Computed values

## B1 InN, Mg substituting for In (Mg_In), 1-in-16 replacement
DFT-PBEsol results
substitutional energy: -1.09 eV

## Pd5In6 (space group C2/m), Ag substituting for Pd (Ag_Pd) (site 3 of 3), 1-in-15 replacement
DFT-HSE06 results
remark: doubtful: it includes the strain energy of another functional's geometry
substitutional energy: 1.38 eV

## LaPd5P (space group P4/mmm), Ba substituting for La, 1 in 4
r2SCAN+SOC results
substitutional energy: 1.92 eV

## MgYCu4 (space group F-43m), Pt substituting for Cu (Pt_Cu), 1-in-16 replacement
DFT-PBEsol results
substitutional energy: -1.39 eV

## KAgSe (space group P4/nmm), Pb substituting for Ag (Pb_Ag), 1-in-8 replacement
DFT (LDA) results
remark: doubtful: it includes the strain energy of another functional's geometry
substitutional energy: 1.17 eV

## La2GeI2 (space group R-3m), P substituting for Ge (P_Ge), 1-in-7 replacement
r2SCAN+D3(BJ)-ATM results
remark: doubtful
substitutional energy: -1.80 eV

## RuPdP (space group F-43m), Pt substituting for Pd (Pt_Pd), 1-in-8 replacement
DFT-PBEsol results
substitutional energy: 0.03 eV

## Zr2CoGa (space group P21/m), Mo substituting for Zr (Mo_Zr) (16-fold site), 1-in-16 replacement
DFT-PBEsol results
substitutional energy: 1.23 eV

## BaSrAgSb (space group F-43m), Bi substituting for Sb (Bi_Sb), 1-in-8 replacement
DFT-PBEsol results
substitutional energy: 0.24 eV

## fcc Ir (space group Fm-3m), substitutional Cr (Cr_Ir), 1-in-27 replacement
DFT-HSE06 results
substitutional energy: -0.06 eV

## SrNb5O8 (space group P4/m), Ta substituting for Nb (Ta_Nb) (4-fold site), 1-in-10 replacement
optB86b-vdW results
remark: doubtful: it includes the strain energy of another functional's geometry
substitutional energy: -0.24 eV

## LiAuP2 (space group C2/m), Cd substituting for Au (Cd_Au), 1-in-12 replacement
DFT-HSE06 results
remark: doubtful: it includes the strain energy of another functional's geometry
substitutional energy: 0.90 eV

## Al4Zr2C5 (space group R-3m), F substituting for C (F_C) (next to 3 Al and 3 Zr), 1-in-20 replacement
DFT-PBEsol results
substitutional energy: -2.89 eV

## Sc2RuCo (space group P4/mmm), Pd substituting for Co (Pd_Co), 1-in-8 replacement
DFT-HSE06 results
substitutional energy: -1.86 eV

## ordered Ga0.75Al0.25P0.75Sb0.25 (space group P3m1), Zn substituting for Al (Zn_Al) (next to 3 P and 1 Sb), 1-in-6 replacement
r2SCAN+rVV10 results
substitutional energy: 0.28 eV

## Sr3PtSn3 (space group P-1), Na substituting for Sr (15-fold site), 1 in 12
DFT-HSE06 results
substitutional energy: 1.39 eV

## Ti6MnP2 (space group P31m), Hf substituting for Ti (Hf_Ti) (12-fold site), 1-in-18 replacement
DFT-HSE06 results
remark: doubtful: the cells may differ in a second way, such as a distortion that only some of them made, so their differences needn't come from the stated change
substitutional energy: -0.36 eV

## Sc3InAl3N7 (space group Cm), Pb substituting for Sc (site 3 of 3), 1 in 9
DFT-r2SCAN results
remark: doubtful: the cells may differ in a second way, such as a distortion that only some of them made, so their differences needn't come from the stated change
substitutional energy: 8.03 eV

## TaS2 (space group R-3m), Nb substituting for Ta (Nb_Ta), 1-in-8 replacement
DFT (LDA) results
remark: doubtful: it includes the strain energy of another functional's geometry
substitutional energy: -0.05 eV

## BaAuZnIn (space group R3m), Hg substituting for In (Hg_In), 1-in-8 replacement
AM05 results
remark: doubtful: it includes the strain energy of another functional's geometry
substitutional energy: -0.04 eV

## MgLa3Al2 (space group P-3m1), Sr substituting for La (Sr_La) (next to 4 Al and 4 Mg), 1-in-18 replacement
optB88-vdW results
remark: doubtful: it includes the strain energy of another functional's geometry
substitutional energy: 0.37 eV

## Rh7In (space group Fm-3m), Cd substituting for In (Cd_In), 1-in-4 replacement
DFT-r2SCAN results
substitutional energy: 0.93 eV

## Zr3SnN (space group Cmcm), Ge substituting for Sn (Ge_Sn), 1-in-6 replacement
r2SCAN-L results
remark: doubtful: it includes the strain energy of another functional's geometry
substitutional energy: -0.53 eV

## InSb2S4F, Mg substituting for Sb (Mg_Sb) (5-fold site) in a sheet, 1-in-8 replacement
DFT-PBEsol results
substitutional energy: -1.28 eV

## Cd2GeAs4 (space group Pnma), Mn substituting for Ge (Mn_Ge), 1-in-4 replacement
DFT-HSE06 results
remark: doubtful
substitutional energy: 0.97 eV

## MoSTe (space group Pnma), N substituting for S, 1 in 8
HSE06+D3(BJ) results
remark: doubtful: it includes the strain energy of another functional's geometry
substitutional energy: 2.01 eV

## Mg3Cd3S4Te2 (space group P3m1), I substituting for Te (I_Te) (next to 1 Cd and 3 Mg), 1-in-8 replacement
DFT-HSE06 results
remark: doubtful: it includes the strain energy of another functional's geometry
substitutional energy: 0.85 eV

## scheelite-type ScVO4 (space group I41/a), Ta substituting for V, 1 in 8
r2SCAN+rVV10 results
substitutional energy: -1.60 eV

## Tl2Pt2O7 pyrochlore, In substituting for Tl (In_Tl), 1-in-8 replacement
MACE-MPA-0 (machine-learned potential) results
substitutional energy: -2.14 eV

## MgGeO3 ilmenite, Lu substituting for Mg (Lu_Mg), 1-in-8 replacement
rev-vdW-DF2 results
remark: doubtful: it includes the strain energy of another functional's geometry
substitutional energy: -0.16 eV

## LaIrAl6 (space group P4/mmm), Ba substituting for La, 1 in 4
PBEsol+SOC results
substitutional energy: 0.93 eV

## A15 Ta3Au (space group Pm-3n), Re substituting for Ta, 1 in 24
r2SCAN+rVV10 results
substitutional energy: 0.11 eV